Calculated properties

Crystal; Space group; System; Functional; Ionization energy [eV]
In3Ga2P5; Imm2; (010) surface, 10.1 Å film; HSEsol; 5.5